Simulation summary

According to DFT (r2SCAN), LaHfGe (P4/nmm) has a density of states within about 0.2 eV of the Fermi energy of 1.125 states/eV per atom, an orientationally averaged unscreened plasma frequency of 2.574 eV, an in-plane Drude plasma frequency of 2.887 eV, a c-axis Drude plasma frequency of 1.792 eV, a bulk resistivity × MFP, directional mean of 20.06 10⁻¹⁶ Ω m² and a basal-plane resistivity scaling figure of merit (ρ0λ) of 16.11 10⁻¹⁶ Ω m². According to DFT (r2SCAN), YAgSe2 (C2/m, No. 12) has an average volume per atom of 26.2 Å³ per atom.